Computed values

Compound, Symmetry, Case, Theory, Remark, Result, lab value
Sn4TaS7Se3, "P3m1, trigonal", "neutral Sn_{Se} defect (site 2 of 3), 45 atoms/cell", rev-vdW-DF2, -, electronic density of states near the Fermi level (within about 0.4 eV) 0.237 states/eV per atom, -
Ag2GeS3, "Imm2, orthorhombic", -, PET-OMAD-S (machine-learned potential), -, enthalpy of formation -0.22 eV per atom, "Ag2GeS3 (Cmc21): formation enthalpy -198 kJ/mol (298 K, EMF)"
CuAg3, "R-3m, rhombohedral", -, HSE06, doubtful: it includes the strain energy of another functional's geometry, enthalpy of formation 0.07 eV per atom, -
BaGe2, P6/mmm, -, HSE06, doubtful, electronic density of states near the Fermi level (within about 0.4 eV) 0.465 states/eV per atom, -
Pd2Pt8Rh, "C2/m, monoclinic", "(001) face, 11.9 Å thick layer", PET-OMAD-S (machine-learned potential), -, surface energy 2.02 J/m2, -
AgTi4C3, "P6_3/mmc, hexagonal", -, rev-vdW-DF2, doubtful: it includes the strain energy of another functional's geometry, enthalpy of formation -0.75 eV per atom, -
InGaB2N4, I-42m, "neutral In vacancy, 32-atom cell", r2SCAN, -, mean outward NN displacement Δr around the defect 0.025 Å; largest host-atom relaxation distance 0.048 Å, -
CuLiHPS4, "P1, triclinic", -, PET-OMAD-S (machine-learned potential), doubtful: the cell and its end members may not have kept one structure, enthalpy of mixing ΔH_mix from the P1 end members Cu2HPS4 and Li2HPS4 1.144 meV per atom, -
VAg2LiS3Se, "Cm, monoclinic", -, HSE06, -, calculated band gap 1.60 eV, -
NiMg2Br6, "C2/m, monoclinic", -, HSE06, -, calculated highest occupied to lowest unoccupied eigenvalue gap 3.544 eV; largest atomic spin magnetic moment 1.613 μB, -
AlAg, "P4/mmm, tetragonal", "(100) face, 10.0 Å thick layer", r2SCAN+SOC, doubtful, electronic density of states near the Fermi level (within about 0.2 eV) 0.306 states/eV per atom, -
AgRbH2Br4, "I222, orthorhombic", -, PBEsol, doubtful, hole conductivity effective mass (directional harmonic mean) 1.703 m_0, -